Calculations on Cs2CN2 in C2/m with r²SCAN (remark: without LO-TO splitting) yield a top zone-centre optical mode of 2009 cm⁻¹.
With r²SCAN, we obtain for Li3TaSe3S in Cm (remark: without LO-TO splitting) a top zone-centre optical mode of 408 cm⁻¹.
With HSE06, we obtain for KTlSn2Br6 in R3 (remark: without LO-TO splitting) a top zone-centre optical mode of 178 cm⁻¹.
With r2SCAN+D3(BJ), we obtain for InGaS2 in R3m (remark: without LO-TO splitting) a top zone-centre optical mode of 340 cm⁻¹.
Calculations on Sc2PN in P4/mmm (under 3 GPa) with rVV10 (remark: without LO-TO splitting) yield a top zone-centre optical mode of 449 cm⁻¹.
With r2SCAN+D3(BJ), we obtain for Sn3PtS4Se2Te2 in P1 (remark: without LO-TO splitting) a top zone-centre optical mode of 301 cm⁻¹.
With HSE06, we obtain for Sr2RuGa in R3m (under 4.5 GPa) (remark: without LO-TO splitting) a top zone-centre optical mode of 271 cm⁻¹.
With PBEsol, we obtain for Sr3Ca3Pt3Ag2Au in C2 (+2.4% biaxial strain in the (100) plane, other dimensions held) (remark: without LO-TO splitting) a top zone-centre optical mode of 172 cm⁻¹.